Calculated properties

According to r2SCAN ΔSCF on HSE06 geometries, an O atom (bonded to 1 Al at 1.85 Å and 3 Zr at 2.07 to 2.52 Å; 0.6 Å into the amorphous ZrO2 from the interface) in a stack of amorphous ZrO₂ on an amorphous Al₂O₃ substrate (remark: atoms' shifts narrowly missed their lab check; one small model of the interface) has a core-level O 1s binding-energy shift (relative to the mean line inside the amorphous ZrO2) of 0.56 eV.

At the PBEsol ΔSCF on HSE06 geometries level, an O atom (bonded to 2 Si at 1.63 to 1.64 Å with an angle of 142°; 5.1 Å into the amorphous SiO2 from the interface) in a stack of monoclinic-phase (001) HfO₂ on top of a-SiO₂ (remark: atoms' shifts narrowly missed their lab check; one small model of the interface; includes this model's interface dipole) shows a core-level O 1s binding-energy shift (relative to the mean line inside the monoclinic HfO2) of 1.98 eV, an initial-state part of the O 1s shift (relative to the mean line inside the monoclinic HfO2) of 0.35 eV and a final-state (screening) part of the O 1s shift (relative to the mean line inside the monoclinic HfO2) of 1.63 eV.

According to HSE06 ΔSCF on r2SCAN geometries, an O atom (neighbours Zn at 1.98 Å (which has 4 O), Zn at 2.04 Å (4 O), Zn at 2.15 Å (5 O), In at 2.29 Å (5 O), Zn at 2.29 Å (5 O)) in non-crystalline In-Zn oxide of metal composition In:Zn = 1:3 (defect-free, melt-quenched sample 2) (remark: not checked against measurements; a learned potential made the glass) has a core-level O 1s binding-energy shift (relative to its element's mean in the defect-free film) of -0.23 eV.

At the LAK ΔSCF on r2SCAN geometries level, an O atom (bonded to 3 Hf at 2.02 to 2.07 Å; 4.0 Å into the amorphous HfO2 from the electrode's outer plane) in a stack of amorphous HfO2 between W(110) electrodes with 6.2 more O per nm² (remark: atoms' shifts narrowly missed their lab check; one small model of the interface; the stack has a lower, rebuilt form; the shift's zero is unsure by a few tenths of an eV) shows a core-level O 1s binding-energy shift (relative to the mean line 3 to 5.5 Å from the metal in the amorphous HfO2) of 0.09 eV.

At the r2SCAN ΔSCF level, the Ga_Si–C_Si center in low quartz (O₂Si) (charge -1, atom: O with 1 C at 1.33 Å and 1 Ga at 1.85 Å, 1.3 Å from the defect) (remark: such values missed their lab check) shows a core-level O 1s binding-energy shift (relative to the perfect crystal) of -1.53 eV, an initial-state part of the O 1s shift (relative to the perfect crystal) of -1.19 eV and a final-state (screening) part of the O 1s shift (relative to the perfect crystal) of -0.34 eV.

At the r2SCAN ΔSCF level, an O atom (neighbours Ga at 1.86 Å (which has 5 O), Zn at 2.08 Å (5 O), In at 2.25 Å (5 O); 3.36 Å from the defect) at an O vacancy holding one H (charge -1; as H on metal; the missing O was bonded to 3 In and 1 Ga; nearest metals Zn at 1.4 Å, In at 1.8 Å, In at 2.3 Å, Ga at 3.0 Å and Ga at 3.5 Å) in underdense amorphous InGaZnO₄ of density 5.53 g/cm³ (remark: not checked against measurements; a learned potential made the glass; metals trap two of the electrons, and in HSE06 such forms are almost never as stable as charge +1; includes a lasting rearrangement of the glass; without the cell's charged background, about 0.2 eV higher per unit of positive charge) shows a core-level O 1s binding-energy shift (relative to its element's mean in the defect-free film) of -1.27 eV.

According to HSE06 ΔSCF on r2SCAN+rVV10 geometries, an O atom (in ClMoO2; bonded to Mo; accepting an H bond from O) of the adsorbed product of the step O-H* + MoO2Cl2 → O-MoO2Cl* + HCl on hydroxylated anatase TiO₂ (001) facet with 4.7 singly coordinated OH groups per nm² (coverage = 0.78/nm2) (remark: not checked against measurements; the real surface's full reconstruction is left out; the product may have lower forms) has a core-level O 1s binding-energy shift (relative to O bonded to Mo in gaseous MoO2Cl2) of -1.31 eV.

According to HSE06 ΔSCF on r2SCAN+rVV10 geometries, an O atom (bonded to 2 H, and to Al of the surface; donating an H bond to O) of intact adsorbed H2O on clean surface of Al₂O₃ in the amorphous phase (coverage = 0.90/nm2) (remark: not checked against measurements; one small patch, and a learned potential made the glass; at best metastable, as a reacted form is lower) has a core-level O 1s binding-energy shift (relative to O bonded to 2 H in gaseous H2O) of 0.13 eV.

At the LAK ΔSCF on r2SCAN geometries level, an O atom (bonded to 1 Mg at 1.96 Å and 2 Hf at 1.96 to 2.06 Å; bonded to the added Mg; 4.2 Å into the monoclinic HfO2(010) from the electrode's outer plane) at Mg on Hf's site (3.2 Å into the monoclinic HfO2(010) from the electrode's outer plane) in a stack of monoclinic HfO2(010) between TiN(001) electrodes with 3.7 more O per nm² (remark: atoms' shifts narrowly missed their lab check; one small model of the interface; the shift's zero is unsure by a few tenths of an eV) shows a core-level O 1s binding-energy shift (relative to the mean line 3 to 5.5 Å from the metal in the monoclinic HfO2(010) without the defect) of -0.79 eV.

At the r2SCAN ΔSCF level, an O atom (neighbours In at 2.11 Å (which has 6 O), In at 2.16 Å (6 O), In at 2.30 Å (5 O), In at 2.64 Å (6 O); 2.58 Å from the defect) at interstitial H (charge -1; as H on metal; nearest metals In at 1.8 Å, In at 2.2 Å, In at 2.5 Å, In at 3.0 Å and In at 3.1 Å) in non-crystalline In-Ga oxide of metal composition In:Ga = 3:1 (remark: not checked against measurements; a learned potential made the glass; usually not the lowest form at this charge; without the cell's charged background, about 0.2 eV higher per unit of positive charge) shows a core-level O 1s binding-energy shift (relative to its element's mean in the defect-free film) of -0.86 eV.

According to r2SCAN ΔSCF on HSE06 geometries, an O atom (bonded to 2 Si at 1.62 to 1.65 Å with an angle of 134°; 3.0 Å from the defect's centre; 1.4 Å into the amorphous SiO2 from the interface) at a Si dangling bond (backed by two Si and one Ge, a centre of the Pb family) with B in place of the Si (charge 0; 1.2 Å into the Si0.5Ge0.5 from the interface) in a stack of film of SiO₂ on (001) Si₀.₅Ge₀.₅ fully strained to Si (remark: atoms' shifts narrowly missed their lab check; one small model of the interface; the alloy is an ordered stand-in) has a core-level O 1s binding-energy shift (relative to the same atom without the defect) of -0.04 eV.

According to HSE06 ΔSCF on r2SCAN geometries, O on N's site next to a vacancy of N in Si2N2O (Cmc21) (charge 0, atom: O with 2 Si at 1.64 to 1.66 Å, part of the defect) (remark: such values missed their lab check) has a core-level O 1s binding-energy shift (relative to the perfect crystal) of 0.39 eV.

At the PBEsol ΔSCF on HSE06 geometries level, an O atom (bonded to 3 Al at 1.71 to 1.93 Å; 3.0 Å from the defect's centre; 2.9 Å into the amorphous Al2O3 from the interface at the N face (000-1) of GaN) at interstitial H (charge -1; 5.0 Å into the amorphous Al2O3 from the interface at the N face (000-1) of GaN) in a stack of (0001) GaN capped with Al₂O₃ (remark: atoms' shifts narrowly missed their lab check; one small model of the interface; the glass has partly ordered) shows a core-level O 1s binding-energy shift (relative to the mean line inside the amorphous Al2O3 without the defect) of -0.23 eV, an initial-state part of the O 1s shift (relative to the mean line inside the amorphous Al2O3 without the defect) of -0.32 eV and a final-state (screening) part of the O 1s shift (relative to the mean line inside the amorphous Al2O3 without the defect) of 0.09 eV.

At the r2SCAN ΔSCF level, an O atom (of a hydroxyl; neighbours Zn at 1.92 Å (which has 4 O), Zn at 1.99 Å (5 O); H at 0.964 Å; 0.96 Å from the defect) at interstitial H (charge +1; as a hydroxyl; nearest metals Zn at 2.4 Å, Zn at 2.5 Å, Zn at 2.7 Å, Ga at 3.1 Å and Ga at 3.1 Å) in amorphous InGaZnO_x (In/Ga/Zn molar ratio 1/2/1) (remark: a learned potential made the glass; without the cell's charged background, about 0.2 eV higher per unit of positive charge) shows a core-level O 1s binding-energy shift (relative to its element's mean in the defect-free film) of 1.32 eV.

According to PBEsol ΔSCF on r2SCAN+rVV10 geometries, an O atom (bonded to C, and to Hf of the surface; O-C 1.27 Å, O-surface Hf 2.19 Å) of intact adsorbed Mo(CO)6 on clean monoclinic HfO₂(-111) surface (coverage = 0.76/nm2) (remark: not checked against measurements) has a core-level O 1s binding-energy shift (relative to O bonded to C in gaseous hexacarbonylmolybdenum) of -3.29 eV.

According to PBEsol ΔSCF on r2SCAN geometries, an O atom (bonded to 2 Zr at 2.10 to 2.33 Å and 2 Hf at 2.15 to 2.20 Å; 4.1 Å into the orthorhombic Hf0.5Zr0.5O2 from the electrode's outer plane that the polarization points towards) in a stack of metal–insulator–metal stack of o-Hf₀.₅Zr₀.₅O₂ and two W(001) contacts, enriched in oxygen by 6.0 atoms per nm² (remark: atoms' shifts narrowly missed their lab check; one small model of the interface; the stack has a lower, rebuilt form; the shift's zero is unsure by a few tenths of an eV) has a core-level O 1s binding-energy shift (relative to the mean line 3 to 5.5 Å from the metal in the orthorhombic Hf0.5Zr0.5O2) of 0.31 eV, an initial-state part of the O 1s shift (relative to the mean line 3 to 5.5 Å from the metal in the orthorhombic Hf0.5Zr0.5O2) of 0.26 eV and a final-state (screening) part of the O 1s shift (relative to the mean line 3 to 5.5 Å from the metal in the orthorhombic Hf0.5Zr0.5O2) of 0.05 eV.